Formula & Symmetry & Theory & Result \\
\hline
V$_5$Ge & P4$_2$/mmc & r²SCAN+rVV10 & volume 13.2 Å³/atom \\
B2 CdSm & - & r2SCAN & shear modulus 22 GPa; Young's modulus 58 GPa \\
LaPd5Sb & R-3 & r²SCAN+rVV10 & computed band gap 0.00 eV \\
Ag2 Be1 Ge1 Se4 & I$\bar{4}$, No. 82 & r2SCAN & bulk modulus 59 GPa \\
CoMn & Pm-3m & r²SCAN+DMFT at 600 K with a fixed double counting & magnetic ions' share of the states at the poorer edge of the gap by DMFT, taken as 0 if there is no gap or a wide band sets it 0.00 % \\
In$_3$PdNa$_3$O$_8$ & C2/m & r2SCAN & bulk modulus 89 GPa \\
SiH & P-3m1 & r²SCAN+rVV10 & magnetic moment 0.00 μB/atom \\
Ti$_6$SiC$_4$ & Cmcm & r2SCAN & shear modulus 149 GPa; Young's modulus 359 GPa \\